Relaxed structures from a DFT study of the gas-phase ligand exchange PtF6 + Ga(CH3)3 → Pt(CH3)F5 + Ga(CH3)2F

They can include metastable forms and fragments. Learned potentials proposed many of the starting structures.

The reactants' complex (3 C, 6 F, 1 Ga, 9 H and 1 Pt atoms, triplet), relaxed in ωB97X-D3(BJ):
20
pbc="F F F"
Pt 2.175 -1.004 -0.821
F 3.769 -1.864 -0.329
F 2.975 0.654 -0.562
F 1.501 -0.873 0.979
F 0.452 -0.087 -1.219
F 2.723 -1.076 -2.578
F 1.31 -2.643 -0.945
Ga -0.402 0.132 0.598
C -1.512 -1.438 0.864
H -1.415 -2.102 -0.008
H -2.571 -1.181 1.005
H -1.16 -1.987 1.751
C -2.163 1.214 -0.986
H -2.33 0.308 -1.574
H -2.895 1.494 -0.224
H -1.485 1.977 -1.375
C 0.161 1.868 1.259
H 0.828 2.337 0.52
H -0.689 2.537 1.453
H 0.728 1.735 2.193
